Simulation summary

2H-molybdenum ditelluride [P6$_3$/mmc], +1.2% shear strain between [11-20] and [0001] by r2SCAN+rVV10 → average nearest-neighbor distance 2.719 Å, minimum distance from Mo to its nearest neighbors 2.719 Å, d$_{max}$ from Mo to its first coordination shell 2.722 Å